Task: estimate the r2SCAN+U result for KMoF4 (P-1).
Answer: EFG V_zz (K) 2.22 ×10²¹ V/m², K quadrupolar asymmetry parameter η_Q 0.26, size of the K NMR quadrupolar coupling C_Q 3.23 MHz and K NQR frequency ν_NQR (highest line) 1.63 MHz

Task: estimate the r2SCAN+rVV10 result for Ba3V2Se3S4 (P6_3).
Answer: EFG V_zz (Ba) -10.9 ×10²¹ V/m², Ba quadrupolar asymmetry parameter η_Q 0.42, size of the Ba NMR quadrupolar coupling C_Q 62.3 MHz, Ba NQR frequency ν_NQR (highest line) 32.1 MHz, EFG V_zz (Se) 3.63 ×10²¹ V/m² and Se quadrupolar asymmetry parameter η_Q 0.56

Q: What does DFT-r2SCAN give for RbNaSO4 (P2_1/m)?
A: The EFG V_zz (Rb) is 2.81 ×10²¹ V/m², the Rb quadrupolar asymmetry parameter η_Q is 0.41, the size of the Rb NMR quadrupolar coupling C_Q is 9.06 MHz, the Rb NQR frequency ν_NQR (highest line) is 4.65 MHz, the EFG V_zz (Na) is -1.14 ×10²¹ V/m² and the Na quadrupolar asymmetry parameter η_Q is 0.22.

Task: estimate the r2SCAN+rVV10 result for Cs2FeCrS4 (Fddd).
Answer: EFG V_zz (Cs) 2.53 ×10²¹ V/m², Cs quadrupolar asymmetry parameter η_Q 0.48, size of the Cs NMR quadrupolar coupling C_Q 0.210 MHz, Cs NQR frequency ν_NQR (highest line) 0.044 MHz, EFG V_zz (Fe) -2.26 ×10²¹ V/m² and Fe quadrupolar asymmetry parameter η_Q 0.10